Crystal; Space group; Case; Theory; Remark; Substitution energy [eV]
SbTe; P-3m1; Mo_{Sb} defect (site 1 of 3), 1 of 18 replaced; SevenNet-l3i5+D3(BJ) (machine-learned potential); -; 0.31
chalcopyrite As2SnZn; -; Si_{Zn} defect, 1 of 10 replaced; LDA; doubtful: it includes the strain energy of another functional's geometry; 1.54
MgCdSSe; Cm; Na substituting for Mg (next to 1 S and 3 Se), 1 in 8; PBEsol; -; 2.12
magnesium carbide Mg2C3; C2/m; Al_{Mg} defect, 1 of 24 replaced; optB88-vdW; doubtful: it includes the strain energy of another functional's geometry; 1.72
Al5As5InSb; Pm; Se_{As} defect (site 2 of 5), 1 of 20 replaced; PBEsol+D3(BJ); doubtful: it includes the strain energy of another functional's geometry; 0.29
Ta-W compound Ta15W; Pm-3m; Zr_{Ta} defect (site 1 of 4), 1 of 30 replaced; r2SCAN; -; 0.50
sodium thallium oxide NaTlO2; I41/amd; Zn_{Na} defect, 1 of 8 replaced; r2SCAN; -; 0.94
CdCu2GeS3Se; Cm; Ag_{Cd} defect, 1 of 4 replaced; LDA; doubtful: it includes the strain energy of another functional's geometry; 0.95
In6S3Se2Te; P3m1; O_{S} defect (site 2 of 3), 1 of 9 replaced; PBEsol; doubtful: it includes the strain energy of another functional's geometry; -0.73
calcium yttrium selenide Ca6YSe8; I4/mmm; Hf_{Ca} defect, 1 of 12 replaced; rev-vdW-DF2; -; -0.65
cobalt hafnium silicide Co2HfSi2; I4/mmm; Nb_{Si} defect, 1 of 10 replaced; PBEsol; -; 3.81
potassium lithium antimonide K5LiSb2; R-3m; Cd_{Li} defect, 1 of 4 replaced; LDA; doubtful: it includes the strain energy of another functional's geometry; 1.05
Ta3B2; P4/mbm; Sb substituting for Ta (12-fold site), 1 in 18; r2SCAN+rVV10; -; 3.15
lanthanum aluminum silicide LaAl3Si; I4mm; Ge_{Al} defect (5-fold site), 1 of 15 replaced; PBEsol; -; -0.27
AsB5P2Sb2; R3m; Bi_{Sb} defect (site 2 of 2), 1 of 6 replaced; PET-OMat-S (machine-learned potential); -; 1.31
NiTa2O6; P42/mnm; Mg substituting for Ni, 1 in 4; r2SCAN; -; -3.96
Cd2O8Si2Sn; C2/m; F_{O} defect (site 2 of 4), 1 of 16 replaced; vdW-DF2; doubtful: it includes the strain energy of another functional's geometry; 0.31
Ca-Pt-Ni compound Ca2PtNi3; R-3m; Sr_{Ca} defect, 1 of 8 replaced; PBEsol; -; 0.60
GeHfO4; I41/a; Br_{O} defect, 1 of 16 replaced; r2SCAN; -; 7.36
V5S4; I4/m; Ni substituting for V (7-fold site), 1 in 15; BLYP; doubtful: it includes the strain energy of another functional's geometry; 1.01
beta-Li3TaO4; C2/c; Re substituting for Ta, 1 in 4; r2SCAN; -; 5.82
NbS6Te2W3; P3m1; N_{S} defect (site 2 of 6), 1 of 18 replaced; r2SCAN+SOC; doubtful: it includes the strain energy of another functional's geometry; 1.73
Ti-Pt compound TiPt7; C2/m; Mg_{Ti} defect, 1 of 4 replaced; PBEsol; -; 1.16
Ti-Cr-Zn compound Ti2CrZn; P4/mmm; Mo_{Ti} defect, 1 of 16 replaced; r2SCAN; -; 0.27